La4C5Cl2 in C2/m, r2SCAN structure, axes b < c < a; PBEsol + Boltzmann transport with a constant relaxation time (remark: the same calculation in r2SCAN missed its lab check on Hall coefficients for a constant mean free path); ordinary Hall coefficient R_0 in the weak-field limit at 295 K, averaged over directions (negative for electron-like carriers): -8.89 ×10⁻¹⁰ m³/C
Ga-As bond breaking by OH⁻(aq) in GaAs modeled as a GaCl2(H2O)-AsH2 cluster, 3 further explicit waters, etchant at 1 mol/L, hydrolysis; r2SCAN-D4/SMD//B3LYP-D4 (remark: this method missed its lab check; the metal has fewer neighbors than in many solids, so may react far more easily than its film; the metal may hold too few waters; ωB97M-V's barriers on metals are below measured ones); maximum Gibbs energy rise from the reactants or any minimum to a later transition state at 25 °C: 102.5 kJ mol⁻¹; log10 of the Eyring rate constant per bond (s⁻¹) at 25 °C and 1 M etchant: -5.2
monoclinic ZrO2, space group P21/c, clamped to the polar phase's (111) plane at +2% biaxial strain, in its own lowest orientation; LDA (remark: not checked against measurements); orientationally averaged static dielectric constant, clamped cell: 20.9; ε_⊥ at constant strain (long axis ≈55°, twofold axis ≈55° to the film normal, normal within the obtuse monoclinic angle): 21.4; tr(ε_∞)/3: 5.47; smallest principal component of the clamped static dielectric tensor: 17.7; intermediate principal static dielectric constant at constant strain: 21.8; maximum principal static dielectric constant, strain-clamped: 23.1
the reaction CHCHCH* → C2H2* + CH* on Si-terminated tetragonal MoSi2(112); harmonic transition-state theory on optB88-vdW//rev-vdW-DF2 (remark: the same calculation in rev-vdW-DF2 missed its lab check on barriers; the surface itself rearranges); 200 °C forward rate constant, log10(k/s⁻¹): 1.0; 300 °C forward rate constant, log10(k/s⁻¹): 3.1; 400 °C forward rate constant, log10(k/s⁻¹): 4.6; log10 k_b (s⁻¹ per site, unit coverages) at 300 °C: 1.5
adsorbate-free Cu2O(111), ordered monolayer of the alcohol C10H5F17O (R-OH → RO* + H*, R = 1H,1H,2H,2H-perfluorodecyl, H* on a surface anion), 3.23 molecules per nm², 1 per cell; rev-vdW-DF2 (remark: a non-stoichiometric surface may be more stable; protons moved, so the layer isn't quite the equation's product; includes a rearrangement of the surface); N_gauche in the tails: 0 per cell; average number of bonds formed with the substrate: 1 per molecule; length of the bond between the molecule's oxygen atom and the surface copper atom: 1.95 angstrom
a-InGaZnO4 (cooling rate 3 K/ps), O atom (bonded to 2 In and 1 Zn; 2.64 Å from the defect) at interstitial H (charge -1; as H on metal; nearest metals Ga at 1.6 Å, Zn at 2.0 Å, Ga at 2.7 Å, Ga at 2.8 Å and Zn at 3.0 Å); LAK on r2SCAN geometries (remark: such values missed their lab check; a learned potential made the glass; usually not the lowest form at this charge); ¹⁷O C_Q: 4.06 MHz
TiN(100) (clean surface), reaction Hf(NEtMe)4 → C12H31HfN4* + H* (by C-H scission, on the surface's metal atoms; Hf(NEtMe)4 = tetrakis(ethylmethylamido)hafnium), 1.16 nm² cell; optB88-vdW//r2SCAN+rVV10 (remark: r2SCAN+rVV10 missed its lab check on barriers; crowded by its periodic images); activation barrier from the adsorbed state: 1.19 eV; apparent barrier (transition state vs. separated reactants): -1.49 eV
Si(001)-2×1 with H termination, reaction SnCl2(g) + H* → SnHCl2* (insertion in a surface bond) at a surface Ge atom next to Ge, 2.36 nm² cell; r2SCAN+rVV10 (remark: its k-points omit Γ, so the gap may be too wide); calculated electronic gap of the thin slab model with its surface states prior to the reaction step: 1.99 eV; calculated band gap E_g of the thin slab with surface states at the transition-state geometry: 1.24 eV; calculated band gap of the thin slab with adsorbed products (surface states included): 1.99 eV
free pair of neutral nitrogen and tantalum atoms, lowest electronic state found, the interaction energy over the bare nuclei's repulsion; scalar-relativistic r2SCAN (remark: not checked against measurements; lacks spin-orbit coupling, which matters here); screening function χ at an internuclear separation of 0.8 Å: 0.0143; screening function χ at an internuclear separation of 0.9 Å: 0.00904; screening function χ at an internuclear separation of 1 Å: 0.00546; screening function χ at an internuclear separation of 1.1 Å: 0.00304; screening function χ at an internuclear separation of 1.2 Å: 0.00138; screening function χ at an internuclear separation of 1.3 Å: 0.000212
polar orthorhombic (Pca21) Hf0.5Zr0.5O2, (101) film at +2% biaxial strain, one quasi-random Hf16Zr16O64 cell, single domain, axis 1 the long one and 3 along the polarization as counted from fluorite; r2SCAN+rVV10 (remark: not checked against measurements); second-order elastic constant C11: 328 GPa; second-order elastic constant C22: 399 GPa; second-order elastic constant C33: 383 GPa; second-order elastic constant C23: 119 GPa; second-order elastic constant C13: 90 GPa; second-order elastic constant C12: 110 GPa
one Sb-for-Si substitution 2.7 Å deep in IrSi(011) with Si termination, axes b < a < c; BEEF-vdW on rescaled rev-vdW-DF2 geometries (remark: the same calculation in rev-vdW-DF2 missed its lab check on pure metals; reference state: a whole plane shifted sideways, so it may depend on the slab's size); segregation energy relative to the equivalent site 4.5 Å below the surface (negative if this site is favored): 0.08 eV
reaction Ru(C6H6)(tmm)(g) → Ru(s) + 7 C(s) + 3 CH4(g), tmm: trimethylenemethane; r2SCAN+rVV10//rev-vdW-DF2 (remark: this method missed its lab check, putting depositions too far uphill); reaction energy without zero-point or thermal corrections: -5.51 eV; Δ_rG at 200 °C, p_i = 1 bar for every gas: -6.70 eV; Δ_rG at 300 °C, p_i = 1 bar for every gas: -6.93 eV; Δ_rG at 400 °C, p_i = 1 bar for every gas: -7.14 eV
gas-phase dipolar dissociation e⁻ + Se(SiH3) → SiH3⁺ + Se⁻ + e⁻; B2GP-PLYP-D3(BJ)//ωB97X-D3(BJ) (remark: not checked against measurements); thermodynamic threshold energy at 0 K: 9.21 eV
free-standing θ-Al2O3(100) slab (C2/m) with 6 cation layers, indexed on a 11.8 × 2.9 × 5.6 Å cell, 2×1 cell, with 2 × (O replaced by 2 F) on each face per 33 Å² cell; r2SCAN+rVV10 (remark: not checked against measurements); layer-resolved ECoN averaged over both slab faces, cation layer 1 from the surface: 4.6; layer-resolved ECoN averaged over both slab faces, cation layer 2 from the surface: 4.9; layer-resolved ECoN averaged over both slab faces, cation layer 3 from the surface: 4.9
diamond cubic silicon, Mg at a substitutional site (MgSi), net spin 3 μB at charge +1 and 2 μB at charge 0; r²SCAN (remark: the spin is unsure; one charge would lose its carrier to a band; such energies were too low in their lab check); vertical emission energy for radiative electron capture at charge state +1: 0.73 eV
amorphous HfO2/monolayer MoS2 stack, O atom (bonded to 2 Hf at 1.97 to 1.98 Å with an angle of 133°; 2.2 Å into the amorphous HfO2 from the interface) in a stack; PBEsol ΔSCF on HSE06+D3(BJ) geometries (remark: atoms' shifts narrowly missed their lab check; one small model of the interface); O 1s core-level shift with respect to the mean binding energy in the a-HfO2 interior: -0.84 eV; initial-state shift ΔE_B of the O 1s level relative to its mean in the interior of the amorphous HfO2: -0.69 eV; final-state screening component of the O 1s XPS shift from the mean line in the bulk-like region of the amorphous HfO2: -0.15 eV
reconstructed, F-bearing fluorinated monoclinic HfO2(-111) after substitution of F for O (3.1 O sites per nm², 2 F per site), removal of one surface atom as HfF4(g), 1.31 nm² cell; HSE06//r2SCAN+rVV10 (remark: not checked against measurements; a rebuilt layer, which a real surface needn't reach; an upper bound); E_rem, lowest value among the sites found, any ligands sourced from the surface: 1.58 eV
the gas-phase dissociative ionization e⁻ + HfF(OH)2 → Hf(OH)2⁺ + F + 2 e⁻; B2GP-PLYP-D3(BJ)//ωB97X-D3(BJ) (remark: not checked against measurements); thermodynamic threshold energy at 0 K: 13.21 eV
Ga (gallium) in Cmcm; HSE06 (remark: not checked against measurements; the lattice has imaginary phonons at 295 K in one or more functionals); S_F, summed over both spins: 43.2 Å⁻²; v_F (Fermi-surface average): 18.0 ×10⁵ m/s; N(E_F): 0.290 states/(eV atom)
(Zn, H) co-doped rutile TiO2 (1 Ti-site Zn and 2 interstitial H in 8 f.u.), lowest arrangement found, stress-free, space group Cm, the ideal rutile cell's axes a ≤ b; PBEsol on r2SCAN+rVV10 geometries (remark: not checked against measurements); average BEC of Ti along a: 5.46 e; ⟨Z*_bb⟩ of Ti: 5.65 e; site-averaged BEC of Ti along c: 6.85 e; average BEC of Zn along a: 2.70 e; ⟨Z*_bb⟩ of Zn: 2.57 e; site-averaged BEC of Zn along c: 2.81 e
the reaction SiF3CH3* → CH3* + SiF3* on Ir(111); harmonic transition-state theory on r2SCAN+rVV10//rev-vdW-DF2 (remark: the same calculation in rev-vdW-DF2 missed its lab check on barriers; a much lower path may exist; DFT didn't follow the whole path); 200 °C forward rate constant, log10(k/s⁻¹): 0.8; 300 °C forward rate constant, log10(k/s⁻¹): 2.6; 400 °C forward rate constant, log10(k/s⁻¹): 3.9; log10 k_b (s⁻¹ per site, unit coverages) at 300 °C: -5.1; log₁₀ of the surface reaction probability per collision from the gas phase at 300 °C: -9.3
polar orthorhombic (Pca21) Hf0.5Zr0.5O2 with La on 6.25% of the cation sites and Ta on 6.25% of the cation sites, (001) film at 0% biaxial strain, one quasi-random Hf14Zr14La2Ta2O64 cell; HSE06 on r2SCAN+rVV10 geometries (remark: not checked against measurements); calculated E_gap (counting any defect levels): 5.26 eV
vitreous SrTiO3, reaction Sr-O + H2O → Sr-OH + H-O of one molecule with one Sr-O bond, at one 2.63 Å bond picked for a low transition state, with the attacked Sr bonded to 7 O, and the leaving O to 1 Ti and 3 Sr at angles of 90°, 118° and 145° to the bond; rev-vdW-DF2 on r2SCAN+rVV10 geometries (remark: the same calculation in r2SCAN+rVV10 missed its lab check on reaction energies; a learned potential made the glass; other bonds change too; the search is unsure in glasses with a metal; the attacked bond doesn't fully break); energy change on reaction, starting from the free gas and the gas-free glass (negative when favoured): -0.94 eV
aqueous reaction between HF and Si(OH)3-CH2SiH3 (a cluster analogue of SiC or SiCO) that breaks the Si–C linkage, 3 further explicit waters, etchant at 1 mol/L, dissociative path; LC-ωPBE-D3(BJ)/SMD//B3LYP-D4 (remark: this method missed its lab check; in ωB97M-V/SMD it lies below a neighboring minimum, so is no barrier from that side); free energy of the second transition state (Si–C bond breaking and hydrogen transfer) relative to the isolated reactants at 25 °C: 157.5 kJ mol⁻¹
intermediate of the gas-phase reaction SiCl3(CH2CH2CH3) + Si(NH2)4 → SiCl2(NH2)(CH2CH2CH3) + SiCl(NH2)3, singlet, whose only reacting bonds are the old Si-N and the new Si-N, off the path; second reactant: a molecular model of an amino group; surface modeled: silicon nitride; ωB97M-V//ωB97X-D3(BJ) (remark: not checked against measurements); enthalpy relative to the separated reactants at 298 K: 0.3 kJ mol⁻¹
the gas-phase reaction Sn(OEt)4 → Sn(OEt)3 + OEt; ωB97M-V//PBE0-D3(BJ) (remark: not checked against measurements); reaction enthalpy for bond cleavage at 298 K: 312.7 kJ mol⁻¹; reaction Gibbs free energy at 298 K and 1 bar: 248 kJ mol⁻¹; reaction Gibbs free energy at 500 K and 1 bar: 201 kJ mol⁻¹; reaction Gibbs free energy at 700 K and 1 bar: 154 kJ mol⁻¹
Si–N bond scission by aqueous HF/CH3COOH in the SiN_x model cluster Si(NH2)2(OH)-NHSiH3, 3 further explicit waters, etchant at 1 mol/L, its parts already together, associative path; PBE0-D3(BJ)/SMD//B3LYP-D4 (remark: this method missed its lab check; in ωB97M-V/SMD it lies below a neighboring minimum, so is no barrier from that side); relative Gibbs energy of TS2 (hydrogen transfer, 25 °C, separated reactants as zero): -51.4 kJ mol⁻¹
free pair of neutral vanadium and platinum atoms, lowest electronic state found, spin-unrestricted; scalar-relativistic r2SCAN; excess of α over β electrons at an interatomic distance of 1.3 Å: 3; excess of α over β electrons at an interatomic distance of 1.4 Å: 3; excess of α over β electrons at an interatomic distance of 1.5 Å: 3; excess of α over β electrons at an interatomic distance of 1.6 Å: 3; excess of α over β electrons at an interatomic distance of 1.8 Å: 3; excess of α over β electrons at an interatomic distance of 2 Å: 3
hydroxylated wurtzite ZnO(0001), with 5.6 bridging OH per nm², surface O atom (bonded to Zn, and to W of the adsorbate; 0.5 Å above the adsorbate-free surface's top heavy atom) beside the adsorbed product of the step O-H* + WF6 → O-WF5* + HF, coverage 0.92 per nm²; r2SCAN on r2SCAN+rVV10 geometries (remark: the slab has an unscreened polarization field; the product may have lower forms; less sure, as electrons probably drifted into a level that the hole pulls down); Bader charge of O with the core hole (hole charge included): -0.66 e
amorphous SiO2 film surface with an areal OH density of 4.1/nm², reaction Ru(tmm)(CO)3 → Ru(tmm)(CO)2* + CO (Ru(tmm)(CO)3 = tricarbonyl(trimethylenemethane)ruthenium), 1.45 nm² cell; optB88-vdW//r2SCAN+rVV10 (remark: not checked against measurements; one patch of a glass that a learned potential made; the slab has a lower form); final-state energy with products adsorbed, relative to reactants at infinite separation: 0.57 eV; ΔE_rxn (separated reactants → separated products): 0.67 eV; energy cost of desorbing the volatile by-product: 0.10 eV
Si-doped antipolar orthorhombic Pbca ZrO2 with 6.25% of the cation sites occupied by Si, stress-free, one quasi-random Zr30Si2O64 cell; r2SCAN+rVV10; cell volume normalized per cation site: 33.23 Å3
tetragonal (P42/nmc) ZrO2 with Ga on 6.25% of the cation sites and F on 3.12% of the anion sites, stress-free, one quasi-random Zr30Ga2O62F2 cell; HSE06 (remark: not checked against measurements; the tetragonal cell is distorted, and is tetragonal only on average); smallest pseudocubic lattice constant: 5.085 angstrom; intermediate pseudo-cubic cell parameter: 5.088 angstrom; longest pseudocubic axis: 5.251 angstrom